## amorphous InGaZnO4, O atom (bonded to 1 In and 2 Zn; to 2 In and 2 Zn without the defect; 2.67 Å from the defect) at interstitial H (charge -1; as H on metal; nearest metals Zn at 1.8 Å, In at 1.8 Å, In at 2.6 Å, In at 3.2 Å and Ga at 3.3 Å)
r²SCAN results
remark: such values missed their lab check; a learned potential made the glass; usually not the lowest form at this charge; includes a lasting rearrangement of the glass
quadrupole coupling C_Q of ¹⁷O: 4.24 MHz
field-gradient asymmetry η: 0.44